At the r²SCAN level, Mg₂Ru₅Sn₃ (#12) shows a density of 9.59 g/cm^3, a cohesive energy of 4.61 eV per atom and a N(E_F) of 0.878 per eV per atom.

According to r²SCAN, EuF2 (P63/mmc) has a density of 7.55 g/cm^3, an energy relative to competing phases of 117 meV per atom and a cohesive energy of 5.29 eV per atom. Experimentally, EuF2 (cubic, Fm-3m) has a density of 6.5 g/cm³.

At the GGA-PBE level, double perovskite Ca₂LuNbO₆ shows a density of 5.64 g/cm^3, an energy relative to competing phases of 2 meV per atom and a cohesive energy of 6.48 eV per atom.

At the r2SCAN+rVV10 level, ThCl₂F₂ (#12) shows a density of 5.57 g/cm^3, an energy relative to competing phases of -4 meV per atom and a cohesive energy of 5.67 eV per atom.

At the r2SCAN+rVV10 level, Zr₂Te₃I (#6) shows a density of 6.12 g/cm^3, an energy relative to competing phases of 32 meV per atom, a cohesive energy of 4.53 eV per atom and a N(E_F) of 0.46 per eV per atom.

At the GGA-PBE level, cementite-type Pd₃P shows a density of 9.72 g/cm^3, an energy relative to competing phases of -51 meV per atom, a cohesive energy of 4.15 eV per atom and a N(E_F) of 0.36 per eV per atom. In the lab, Pd3P (Pnma) shows a density of 10.275 g/cm³ (x-ray).

According to r²SCAN, CuNiPd₂Te₂ (#115) has a density of 9.46 g/cm^3, a cohesive energy of 3.69 eV per atom and a N(E_F) of 0.52 per eV per atom.

According to r²SCAN, LiTcIr₂ (#187) has a density of 14.66 g/cm^3, a cohesive energy of 5.73 eV per atom and a N(E_F) of 0.69 per eV per atom.

According to GGA-PBE, Sc3OsC4 (Immm) has a density of 6.67 g/cm^3, an energy relative to competing phases of -1 meV per atom, a cohesive energy of 6.97 eV per atom and a N(E_F) of 0.32 per eV per atom.

According to r2SCAN+rVV10, RbLiS (#129) has a density of 2.99 g/cm^3, an energy relative to competing phases of -43 meV per atom and a cohesive energy of 3.25 eV per atom.

At the r²SCAN level, Ti₂Sb (#139) shows a density of 6.37 g/cm^3, a cohesive energy of 4.52 eV per atom and a N(E_F) of 0.697 per eV per atom.

At the r2SCAN+U level, KMnVO4 (Cmcm) shows a density of 3.58 g/cm^3 and an energy relative to competing phases of 51 meV per atom.

According to GGA-PBE, Ta₅OsSi₂ (#140) has a density of 14.45 g/cm^3, an energy relative to competing phases of 107 meV per atom, a cohesive energy of 7.69 eV per atom and a N(E_F) of 0.66 per eV per atom.

At the GGA-PBE level, IrSn4 (P3121) shows a density of 9.25 g/cm^3, an energy relative to competing phases of -25 meV per atom, a cohesive energy of 4.19 eV per atom and a N(E_F) of 0.33 per eV per atom.

According to r2SCAN+rVV10, Na₂PdBr₅ (#15) has a density of 4.21 g/cm^3, an energy relative to competing phases of 56 meV per atom, a cohesive energy of 2.79 eV per atom and a N(E_F) of 0.11 per eV per atom.

At the r²SCAN level, AcMn7O12 (Im-3) shows a density of 6.33 g/cm^3, an energy relative to competing phases of 2 meV per atom, a cohesive energy of 5.32 eV per atom and a N(E_F) of 0.15 per eV per atom.

According to r²SCAN, LiAlSi₂O₆ (#72) has a density of 2.43 g/cm^3 and a cohesive energy of 6.18 eV per atom. Experiment gives LiAlSi2O6 (spodumene, C2/c) a density of 3.18 g/cm³ (single crystal).

At the r²SCAN level, PtGa (P213) shows a density of 14.77 g/cm^3, a cohesive energy of 4.94 eV per atom and a N(E_F) of 0.21 per eV per atom.

According to r2SCAN+D4, BrCl (bromine(I) chloride) (#63) has a density of 3.27 g/cm^3 and an energy relative to competing phases of -10 meV per atom.

At the r2SCAN+U level, LaCoO₃ (lanthanum cobaltate) (#15) shows a density of 7.31 g/cm^3 and an energy relative to competing phases of -29 meV per atom. When LaCoO3 (R-3c) is measured, the density is 7280 kg/m³ (298 K, theoretical density from lattice constants).

At the r2SCAN+U level, Hg₂FeWO₆ (#12) shows a density of 5.58 g/cm^3.

At the r2SCANh level, NaAlSi (#129) shows a density of 2.10 g/cm^3 and an energy relative to competing phases of -106 meV per atom.

At the GGA-PBE level, Ru2ZrGe (Fm-3m) shows a density of 9.81 g/cm^3, a cohesive energy of 6.46 eV per atom and a N(E_F) of 0.02 per eV per atom.

According to r²SCAN, alpha-zirconium monosilicide (#62) has a density of 5.61 g/cm^3, an energy relative to competing phases of -102 meV per atom, a cohesive energy of 6.16 eV per atom and a N(E_F) of 0.22 per eV per atom. In the lab, it shows a density of 5.56 g/cm³ (B27 orthorhombic).

According to r²SCAN, Li₂CoSi₃ (#212) has a density of 3.32 g/cm^3, an energy relative to competing phases of 147 meV per atom, a cohesive energy of 3.84 eV per atom and a N(E_F) of 0.57 per eV per atom.

According to GGA-PBE, AgHgF8 (P-1) has a density of 4.31 g/cm^3, an energy relative to competing phases of 6 meV per atom, a cohesive energy of 2.04 eV per atom and a N(E_F) of 0.80 per eV per atom.

At the LAK level, RbZnP (#194) shows a density of 3.77 g/cm^3 and an energy relative to competing phases of -106 meV per atom.

According to GGA-PBE, SmRu₂ (#191) has a density of 9.05 g/cm^3, an energy relative to competing phases of 202 meV per atom and a N(E_F) of 1.07 per eV per atom.

At the r²SCAN level, Cs₂ThMoO₆ (#225) shows a density of 7.15 g/cm^3, an energy relative to competing phases of 258 meV per atom and a cohesive energy of 5.60 eV per atom.

At the r²SCAN level, TaRe₃ (#221) (nonmagnetic calculation) shows a density of 19.77 g/cm^3, a cohesive energy of 7.57 eV per atom and a N(E_F) of 0.92 per eV per atom. Experiment gives TaRe3 (I-43m) a density of 19.3 g/cm³ (approximate).

According to r²SCAN, Ni₃PdZn₂B₂ (#8) (nonmagnetic calculation) has a density of 8.58 g/cm^3, a cohesive energy of 4.43 eV per atom and a N(E_F) of 0.29 per eV per atom.

According to r2SCAN+rVV10, CoAuSe₂Br₄ (#9) has a density of 5.61 g/cm^3, an energy relative to competing phases of 80 meV per atom and a cohesive energy of 2.77 eV per atom.